DFT results

r2SCAN+rVV10 gives HfCp(NMe2)3 adsorbed on hydroxylated monoclinic ZrO2(-111), with 4.5 bridging OH per nm² (coverage 0.75 per nm², intact) (remark: partly dissociated, with a bond stretched by over 18%; at best metastable, as a reacted form is lower in r2SCAN+rVV10; a bond of the surface opens) a shortest bond length between an Hf atom of the adsorbate and an O atom of the surface of 2.09 Å, a largest Hf-C bond length change, adsorbed minus free molecule of 1.474 Å, a largest Hf-N bond length change, adsorbed minus free molecule of 0.189 Å and a largest C-N bond length change, adsorbed minus free molecule of 0.036 Å. r2SCAN+rVV10 gives Hf(NEtMe)4 adsorbed on bare wurtzite ZnO(10-10) (coverage 0.54 per nm², intact) a shortest bond length between an Hf atom of the adsorbate and an O atom of the surface of 2.07 Å, a shortest bond length between an N atom of the adsorbate and an Zn atom of the surface of 1.98 Å, a largest Hf-N bond length change, adsorbed minus free molecule of 0.319 Å and a largest C-N bond length change, adsorbed minus free molecule of 0.033 Å.